Task: estimate the PBE result for Ba₂SrTi₃O₉ in No. 6 (+0.8% biaxial strain in the (001) plane).
Answer: lattice parameter along the a axis 4.097 Å, cell length b 3.999 Å, lattice parameter c 12.07 Å, ρ_calc 5.458 g/cm3, ⟨d_NN⟩ 2.065 Å and smallest first-neighbour distance of strontium 2.652 Å